First-principles data

We ran PET-OMat-S (machine-learned potential) on Nb₂Pd₇ [#12] and found that its Hill shear modulus is 58.60 GPa, its Hill-averaged Young's modulus is 158.3 GPa, its Poisson's ratio (Hill) is 0.350, its longitudinal sound speed in the polycrystalline material is 4.884 km s⁻¹, its isotropic aggregate V_S is 2.343 km s⁻¹ and its elastic Debye temperature θ_D is 310.7 K. When ZnGa₂SnO₆ [#146] (uniaxially strained by +3% along [11-20], zero transverse strain) is calculated with r2SCAN meta-GGA (remark: doubtful), the orientationally averaged effective hole mass (harmonic average) is 2.013 m_0. We ran r2SCAN meta-GGA on V2MnAl [P42/mmc] and found that its reflectance at 589 nm is 65.08 %, its 589 nm refractive index is 3.866, its extinction coefficient at 589 nm is 4.539, its 193 nm refractive index is 1.392 and its extinction coefficient at 193 nm is 1.922. We ran PET-OMAD-S (machine-learned potential) on Cs₂InSb [#11] (uniaxially strained by -1% along [010]) and found that its average volume per atom is 46 Å³ per atom.